First-principles data

Within r2SCAN+rVV10, the neutral tin vacancy in silver beryllium tin selenide Ag2BeSnSe4 (No. 82) (Sn-rich) is found to have a formation energy before geometry optimization of 4.90 eV.

Sb2O5 (No. 15) was studied in revTPSS, where its calculated Eg equals 0.85 eV. Experimentally, Sb2O5 (phase not stated) has a band gap of 3.0 eV (anodic passive film on the metal).

In2(HPO3)3 (No. 176) (T/K = 300) was studied in r²SCAN, where its % of heat-carrying phonon scattering from 4ph processes equals 12 and its 100 × κC/(κP + κC) equals 10.

the 2D heterostructure Bi2Te2S/PdS2 was studied in r2SCAN+rVV10 with HSE06 band edges, where its conduction-band edge of Bi2Te2S above that of PdS2 equals -1.073 eV.

intermetallic CaAgAu2Zn2 (No. 164) was studied in r²SCAN, where its zz component of the Au electric-field-gradient tensor in its principal axis system equals 18.4 ×10²¹ V/m², its Au quadrupolar asymmetry parameter ηQ equals 0.00, its abs(CQ) for Au equals 243 MHz and its highest-frequency Au NQR line equals 122 MHz.

The random-alloy phase of Ba0.312Sr2.688GeO (No. 62) was studied in HSE06, where its calculated band gap including spin-orbit coupling equals 0.65 eV and its calculated bandgap bowing coefficient b equals 0.35 eV.

Within r²SCAN, the 197Au Mössbauer spectrum of Cu6AuGa2 (Immm) is found to have a quadrupole splitting (QS) at the Au site of 2.13 mm/s, a zz component of the Au electric-field-gradient tensor in its principal axis system of 20.0 ×10²¹ V/m² and an Au quadrupolar asymmetry parameter ηQ of 0.21.

The bismuth vacancy in barium bismuth oxide Ba4Bi2O (No. 107) (2a (0, 0, 0.53), allowed μi giving the lowest defect ΔHf) was studied in r2SCAN+rVV10 with HSE06 band edges, where its ΔHf (EF = E_VBM + Eg/2) equals -0.11 eV.

the zirconium gold carbide Zr3AuC2 (No. 194) was studied in r²SCAN, where its elastic stiffness constant C44 equals 59.8 GPa.

MgRhAuIn (P4mm) was studied in r²SCAN, where its zz component of the Au electric-field-gradient tensor in its principal axis system equals -8.33 ×10²¹ V/m², its Au quadrupolar asymmetry parameter ηQ equals 0.00, its abs(CQ) for Au equals 110 MHz and its highest-frequency Au NQR line equals 55.1 MHz.

Within r2SCAN+rVV10, intermetallic NiBi3 (No. 62) is found to have a universal anisotropy index A^U of 0.25.

A nitrogen interstitial in Sr3BN3 (No. 123) (optimal growth conditions for forming the defect) was studied in r2SCAN with HSE06 band edges, where its formation energy E_f of the defect with charge +1 for a Fermi level at the top of the valence band equals 0.72 eV.